DFT results

With DFT-r2SCAN, we obtain for Cd4MgHgSe4Te2 [Pmm2] (1 + 1 superlattice) an E_form of -0.71 eV/atom.
With DFT (LDA), we obtain for Sc2AgMg [Cmcm, #63] (remark: doubtful: it includes the strain energy of another functional's geometry) an E_form of -0.15 eV/atom.
With DFT-PBEsol, we obtain for Nb2W2C3 [C2/m, #12] an E_form of -0.38 eV/atom.
With r2SCAN+rVV10, we obtain for TaPdPtNi [P4/nmm, #129] (1/1 SL) an E_form of -0.54 eV/atom.
With mBEEF, we obtain for LiLaCu2P2 [P-3m1, #164] (remark: doubtful: it includes the strain energy of another functional's geometry) an E_form of -0.88 eV/atom.
Calculations on NbTaCo3Ag [R3m] with DFT-HSE06 yield an E_form of 0.62 eV/atom.
With rev-vdW-DF2, we obtain for LaRhBN [P4/nmm, #129] an E_form of -1.22 eV/atom.
Measurements on FeSi2 (P4/mmm) find a formation enthalpy of -77.8 kJ/mol (tetragonal). With RPA@r2SCAN, we obtain for FeSi2 [P4/mmm] an E_form of -0.24 eV/atom.
With DFT-PBEsol, we obtain for AgAuZnGeTe4 [P2, #3] (2/2 SL) an E_form of -0.10 eV/atom.
Calculations on stannite Cu2CdGeSe4 [I-42m, #121] with DFT-r2SCAN yield an E_form of -0.42 eV/atom.
Calculations on AgCu2I2Br2 [P-42m] (2 + 2 superlattice) with WC (remark: doubtful: it includes the strain energy of another functional's geometry) yield an E_form of -0.35 eV/atom.
With r2SCAN+rVV10, we obtain for V3Mo3RhGa [R3] (1 + 1 superlattice) (remark: doubtful: it includes the strain energy of another functional's geometry) an E_form of -0.21 eV/atom.